DFT results

With HSE06, we obtain for FeCoNi2(11-20) (space group P-3m1, #164) (slab thickness = 6.2 Å) (remark: doubtful: it includes the strain energy of another functional's geometry) an E_surf of 1.56 J/m².
With SOGGA, we obtain for HfTaGe (space group I4/mmm) a DOS within ~0.2 eV of E_F of 0.423 states/eV per atom.
Calculations on Al2B6N5P3 (space group P3m1, #156) with PBEsol yield a bulk modulus of 210 GPa.
With LDA, we obtain for Ga12Al6O2N13As3 (space group Cm, #8) (near configuration) a DOS within ~0.4 eV of E_F of 0.097 states/eV per atom.
With TASK, we obtain for a neutral Mg vacancy (site 2 of 4) in Mg7ZnO8 (space group Pmmm) (32-atom cell) a cell spin magnetic moment of 2 μ_B and a largest local magnetic moment (spin contribution) of 0.240 μ_B.
With PET-OMat-S+D3(BJ) (machine-learned potential), we obtain for a neutral Br vacancy defect (Vac_Br) (site 1 of 8) in Ca2HfThBr12 (space group Pmm2, #25) (32-atom supercell, referenced to the pure elements) a defect formation energy of 2.32 eV.
With SOGGA, we obtain for CaCu2Al (space group R-3m, #166) a DOS within ~0.4 eV of E_F of 0.441 states/eV per atom.
Calculations on Sb replacing Te (Sb_Te) (next to 4 Tl and 2 Zr) in Tl4ZrTe4 (space group C2/m, #12) (on 1 of 12 sublattice sites) with HSE06 (remark: doubtful) yield a substitution energy of 1.60 eV.
Calculations on the (001) surface of ScSe2 (space group C2/m) (5.2 Å film) with HSE06 yield an E_surf of 0.20 J/m².
With r2SCAN, we obtain for Ga substituting for Ge in LaTaGe (space group P4/nmm) (1 in 8) a DOS within ~0.4 eV of E_F of 0.721 states/eV per atom.
With r2SCAN+rVV10, we obtain for Cr replacing vanadium (Cr_V) in Zr2TiVN4 (space group R3m, #160) (on 1 of 4 sublattice sites) (remark: doubtful: the cells may be in different spin or electronic states, so their differences needn't come from the stated change) a DOS within ~0.4 eV of E_F of 0.402 states/eV per atom.
With HSE06, we obtain for Pd6Bi5AsSb2 (space group P1, #1) (middle dopant pair) a DOS within ~0.4 eV of E_F of 0.379 states/eV per atom.